WIrO4 [#65], +1% isotropic strain within the (100) plane by r2SCAN → calculated E_g 0.00 eV
VWS3Se [P3m1] by r²SCAN+D3(BJ)+SOC → calculated E_g 0.00 eV
ordered PbS0.5Te0.5 [#160], R3m ordering, 38% unlike pairs by PBEsol → cell volume per atom 29.3 Å³/atom
HgPbS [P3m1] by HSE06 → calculated E_g 0.58 eV